crystal; symmetry; system; functional; remark; substitution energy E_sub [eV]
CdRb2Ge; Cmcm; As on the Ge site (As_Ge), substitution level 1/8; DFT (r2SCAN); doubtful; -0.88
4Hb-tantalum disulphide; P63/mmc; Br on the S site (Br_S) (site 1 of 2), substitution level 1/24; r²SCAN+D3(BJ)-ATM; -; 0.28
ordered Mg0.2Cd0.2Hg0.6Te; Cm; As on the Te site (As_Te) (next to 3 Cd and 1 Hg), substitution level 1/15; rSCAN; doubtful: it includes the strain energy of another functional's geometry; 1.32
Zn4Cu4Au; I4/mmm; Hg on the Zn site (Hg_Zn), substitution level 1/12; WC; doubtful: it includes the strain energy of another functional's geometry; 0.27
HMnNiO3; Cmc21; Al on the Mn site (Al_Mn), substitution level 1/4; DFT-PBEsol; -; -3.13
Mg5Pt6Al; Immm; Au substituting for Pt (13-fold site), 1 in 12; DFT (LDA); doubtful: it includes the strain energy of another functional's geometry; 0.74
ordered Cd0.625Zn0.375S0.875Se0.125; P3m1; I on the S site (I_S) (site 5 of 7), substitution level 1/21; r²SCAN+rVV10; -; 1.76
fergusonite yttrium orthoniobate; C2/c; Mn on the Nb site (Mn_Nb), substitution level 1/4; DFT-PBEsol; -; 5.14